{"formula": "monoclinic hafnium oxide", "sg": "P2_1/c, No. 14", "case": "nearest-neighbor W_Hf–V_Hf pair, net spin 0 μB at charge 0 and 1 μB at charge -1", "xc": "HISS", "remark": "one charge is never the lowest (negative U); this method missed its lab check", "transition level above valence band (0/-1) [eV]": 1.92, "transition level below conduction band (0/-1) [eV]": 4.65}
{"formula": "excess Ni atom in non-crystalline Hf2Si2O5N2", "case": "mean over cells' lowest sites", "xc": "HSE06 on r2SCAN geometries", "remark": "not checked against measurements; a learned potential made the glass; charge or spin leaves the guest in some cells", "transition level above valence band (+3/+2) [eV]": 0.12}
{"formula": "silicon", "case": "nearest-neighbor Au_Si–B_Si pair, in its lowest form at each charge", "xc": "HSE06 hybrid DFT", "remark": "the spin is unsure", "transition level above valence band (+1/0) [eV]": 0.23, "pressure coefficient of the transition level's height above the valence band (+1/0) [meV/GPa]": -7, "pressure coefficient of the transition level's depth below the conduction band (+1/0) [meV/GPa]": -11}
{"formula": "ordered GeSe0.25S0.75", "sg": "P-1, No. 2", "case": "point defect Ir_Ge, an ordered alloy, on the 2i site with 2 S + 1 Se neighbours at a mean 2.48 Å", "xc": "r2SCAN+rVV10 with HSE06 band edges", "remark": "spin-orbit coupling matters here, and is left out; less sure for a partly filled d or f shell; a charge may not be stable", "transition level above valence band (-2/-3) [eV]": 1.21, "transition level below conduction band (-2/-3) [eV]": 0.41}
{"formula": "excess In atom in non-crystalline Y2O3", "case": "mean over cells' lowest sites", "xc": "r2SCAN meta-GGA", "remark": "not checked against measurements; a learned potential made the glass", "transition level above valence band (+3/+1) [eV]": 2.14, "transition level above valence band (+1/0) [eV]": 3.58}
{"formula": "Nb substituting for Mo next to P substituting for S in free-standing single-layer 2H-MoS2", "xc": "r2SCAN+rVV10 + SOC", "remark": "such values missed their lab check", "transition level above valence band (0/-1) [eV]": 0.57, "transition level below conduction band (0/-1) [eV]": 1.16, "transition level relative to the vacuum level (0/-1) [eV]": -5.55, "transition level above valence band (-1/-2) [eV]": 1.66, "transition level below conduction band (-1/-2) [eV]": 0.07, "transition level relative to the vacuum level (-1/-2) [eV]": -4.47}
{"formula": "Bi_BV_N in an unsupported honeycomb BN monolayer (h-BN)", "xc": "HSE06 hybrid DFT", "remark": "such values missed their lab check", "transition level above valence band (+1/0) [eV]": 1.76, "transition level relative to the vacuum level (+1/0) [eV]": -4.81, "transition level above valence band (0/-1) [eV]": 3.79, "transition level relative to the vacuum level (0/-1) [eV]": -2.78}
{"formula": "InGaZnO4", "sg": "P2/m", "case": "Si on Ga's site next to a vacancy of Ga, with its cations ordered, net spin 1 μB at charge -1 and 0 μB at charge -2, in a metastable form at charge -1", "xc": "HISS", "remark": "one charge is never the lowest (negative U); this method missed its lab check", "transition level above valence band (-1/-2) [eV]": 1.91, "transition level below conduction band (-1/-2) [eV]": 2.14}
{"formula": "an extra Ni atom in amorphous HfAl2O5", "case": "mean over cells' lowest sites", "xc": "PBEsol on r2SCAN geometries", "remark": "not checked against measurements; a learned potential made the glass", "transition level above valence band (+3/+2) [eV]": 0.62, "transition level above valence band (+2/+1) [eV]": 1.75, "transition level above valence band (+1/0) [eV]": 2.27, "transition level above valence band (0/-1) [eV]": 3.60}
{"formula": "cubic yttrium oxide", "case": "nearest-neighbor Ca_Y–Zr_Y pair, in its lowest form at each charge", "xc": "DD-r2SCAN", "remark": "not checked against measurements", "transition level above valence band (+1/0) [eV]": 1.13, "pressure coefficient of the transition level's height above the valence band (+1/0) [meV/GPa]": -9, "pressure coefficient of the transition level's depth below the conduction band (+1/0) [meV/GPa]": 38}
{"formula": "Te_S–V_S complex with the vacancy across the layer in free-standing monolayer 2H-WS2", "xc": "dielectric-dependent range-separated hybrid r2SCAN", "remark": "such values missed their lab check", "transition level above valence band (0/-1) [eV]": 2.29, "transition level below conduction band (0/-1) [eV]": 0.64, "transition level relative to the vacuum level (0/-1) [eV]": -4.14}
{"formula": "ordered Ga0.25Al0.75P", "sg": "P-43m, No. 215", "case": "point defect Ni_i, an ordered alloy", "xc": "G0W0 from r2SCAN + r2SCAN relaxation energies", "remark": "a lower state may be missing; less sure for a partly filled d or f shell; not converged with the cell's size; not checked against measurements", "transition level above valence band (+1/0) [eV]": 1.00}
{"formula": "ordered ZnSe0.25S0.75", "sg": "P-43m, No. 215", "case": "point defect Bi_Se, an ordered alloy", "xc": "DD-RSH-CAM", "remark": "spin-orbit coupling matters here, and is left out; an unsure finite-size correction; this method missed its lab check", "transition level above valence band (+5/+4) [eV]": 0.52, "transition level below conduction band (+5/+4) [eV]": 3.18}
{"formula": "gallium phosphide", "case": "point defect Mn_Ga, net spin 4 μB at charge 0 and 5 μB at charge -1", "xc": "HISS", "remark": "this method missed its lab check", "transition level above valence band (0/-1) [eV]": 0.27, "transition level below conduction band (0/-1) [eV]": 2.28, "observed": "GaP (F-43m): defect level above the valence band = 0.4 eV (for Mn, deep acceptor), defect level above the valence band = 400 meV (for Mn, acceptor, Mn3+ (d4))"}
{"formula": "silicon carbodiimide nitride", "sg": "Aea2, No. 41", "case": "point defect Mg_C", "xc": "HSE06 hybrid DFT", "remark": "the host's gap may be too narrow", "transition level above valence band (+3/+2) [eV]": 1.62, "transition level below conduction band (+3/+2) [eV]": 4.17, "transition level above valence band (+2/+1) [eV]": 2.42, "transition level below conduction band (+2/+1) [eV]": 3.37, "transition level above valence band (-1/-2) [eV]": 3.35, "transition level below conduction band (-1/-2) [eV]": 2.43}
{"formula": "luzonite Ga3AlAs4", "sg": "P-43m", "case": "Ca on Ga's site, an ordered alloy", "xc": "DD-RSH-CAM", "remark": "this method missed its lab check", "transition level above valence band (0/-1) [eV]": 0.26, "transition level below conduction band (0/-1) [eV]": 1.63}
{"formula": "aluminum nitride", "case": "point defect P_N, net spin 0 μB at charge +4 and 1 μB at charge +3", "xc": "HISS", "remark": "it has rearranged away from the named sites; the same atoms are lower as another defect; an unsure charge correction; this method missed its lab check", "transition level above valence band (+4/+3) [eV]": 0.54, "transition level below conduction band (+4/+3) [eV]": 6.08}
{"formula": "germanium", "case": "nearest-neighbor S_Ge–V_Ge pair, net spin 1 μB at charge -1 and 0 μB at charge -2", "xc": "HISS", "remark": "this method missed its lab check", "transition level above valence band (-1/-2) [eV]": 0.66, "transition level below conduction band (-1/-2) [eV]": 0.40}
{"formula": "A-type lanthanum oxide", "case": "point defect Ge_La, net spin 1 μB at charge 0 and 0 μB at charge -1, in a metastable form at charge -1", "xc": "r2SCAN meta-GGA", "remark": "one charge is never the lowest (negative U); this method missed its lab check", "transition level above valence band (0/-1) [eV]": 2.20, "transition level below conduction band (0/-1) [eV]": 2.02}
{"formula": "ordered Hf0.5Zr0.5O2", "sg": "P-1, No. 2", "case": "point defect Ti_i, an ordered alloy", "xc": "r2SCAN with HSE06 band edges", "remark": "a lower state may be missing; less sure for a partly filled d or f shell; a charge may not be stable; the carriers may be the host's own; the host's gap may be too narrow", "transition level above valence band (-1/-2) [eV]": 5.13, "transition level below conduction band (-1/-2) [eV]": 0.25}
{"formula": "single antimony atom adsorbed on a suspended GaSe monolayer", "xc": "r2SCAN+rVV10 + SOC", "remark": "such values missed their lab check", "transition level above valence band (+2/+1) [eV]": -0.80, "transition level below conduction band (+2/+1) [eV]": 3.37, "transition level relative to the vacuum level (+2/+1) [eV]": -6.86, "transition level above valence band (+1/0) [eV]": 0.84, "transition level below conduction band (+1/0) [eV]": 1.73, "transition level relative to the vacuum level (+1/0) [eV]": -5.22}
{"formula": "zinc-blende CdTe", "sg": "F-43m", "case": "Sb on Cd's site, net spin 0 μB at charge +1 and 1 μB at charge 0", "xc": "HISS", "remark": "this method missed its lab check", "transition level above valence band (+1/0) [eV]": 1.48, "transition level below conduction band (+1/0) [eV]": 0.37}
{"formula": "an extra Ga atom in amorphous Ga2O3", "case": "mean over cells' lowest sites", "xc": "PBEsol on r2SCAN geometries", "remark": "not checked against measurements; a learned potential made the glass; charge or spin leaves the guest in some cells; a charge between them is left out, as it didn't stay on the guest", "transition level above valence band (+3/+1) [eV]": 1.54}
{"formula": "excess Rh atom in non-crystalline Al2SiO5", "case": "mean over cells' lowest sites", "xc": "r2SCAN meta-GGA", "remark": "not checked against measurements; a learned potential made the glass", "transition level above valence band (+3/+2) [eV]": 0.16, "transition level above valence band (+2/+1) [eV]": 1.21, "transition level above valence band (+1/0) [eV]": 2.48, "transition level above valence band (0/-1) [eV]": 2.89}
{"formula": "ferroelectric lithium niobate", "sg": "R3c, No. 161", "case": "point defect B_Nb", "xc": "r2SCAN with HSE06 band edges", "remark": "the carriers may be the host's own; a charge may not be stable; the host's gap is unsure; the carriers probably lie mostly on the host's atoms", "transition level above valence band (+4/+3) [eV]": 0.60, "transition level below conduction band (+4/+3) [eV]": 4.43}
{"formula": "zirconium silicate", "sg": "I4_1/amd, No. 141", "case": "point defect Ge_Zr", "xc": "HSE06 hybrid DFT", "remark": "the carriers may be the host's own; a charge may not be stable; the host's gap may be too narrow", "transition level above valence band (+2/0) [eV]": 0.69, "transition level below conduction band (+2/0) [eV]": 5.77}
{"formula": "stibnite antimony trisulfide", "sg": "Pnma, No. 62", "case": "point defect C_S, on the 4c site with 3 Sb neighbours at a mean 2.72 Å", "xc": "DD-RSH-CAM", "remark": "an unsure finite-size correction", "transition level above valence band (+6/+2) [eV]": 0.70, "transition level below conduction band (+6/+2) [eV]": 1.12}
{"formula": "wurtzite BeO", "sg": "P63mc", "case": "Pb on Be's site", "xc": "r2SCAN with HSE06 band edges", "remark": "spin-orbit coupling matters here, and is left out; the host's gap may be too narrow", "transition level above valence band (+1/0) [eV]": 3.77, "transition level below conduction band (+1/0) [eV]": 5.79, "transition level above valence band (0/-1) [eV]": 8.07, "transition level below conduction band (0/-1) [eV]": 1.49, "transition level above valence band (-1/-2) [eV]": 8.38, "transition level below conduction band (-1/-2) [eV]": 1.18}
{"formula": "4H-silicon carbide", "case": "nearest-neighbor V_Si–O_i pair, on the hexagonal site of Si, net spin 0 μB at charge 0 and 1 μB at charge -1", "xc": "HISS", "remark": "the same atoms are lower as another defect; the spin is unsure; may be a broken-symmetry spin state; this method missed its lab check", "transition level above valence band (0/-1) [eV]": 2.44, "transition level below conduction band (0/-1) [eV]": 1.24}
{"formula": "ordered Ga0.75Al0.25P", "sg": "P-43m, No. 215", "case": "point defect H_P, an ordered alloy", "xc": "G0W0 from r2SCAN + r2SCAN relaxation energies", "remark": "a charge may not be stable; not converged with the cell's size; not checked against measurements", "transition level above valence band (0/-1) [eV]": 1.90, "transition level above valence band (-1/-2) [eV]": 1.94}
{"formula": "free-standing 2H-MoTe2 monolayer containing Ti_Mo beside V_Te", "xc": "r2SCAN+rVV10 + SOC", "remark": "such values missed their lab check", "transition level above valence band (+2/+1) [eV]": -0.64, "transition level below conduction band (+2/+1) [eV]": 1.68, "transition level relative to the vacuum level (+2/+1) [eV]": -5.59, "transition level above valence band (+1/0) [eV]": 0.01, "transition level below conduction band (+1/0) [eV]": 1.02}
{"formula": "an extra Zn atom in amorphous La2Si2O7", "case": "mean over cells' lowest sites", "xc": "PBEsol on r2SCAN geometries", "remark": "not checked against measurements; a learned potential made the glass", "transition level above valence band (+2/0) [eV]": 3.11}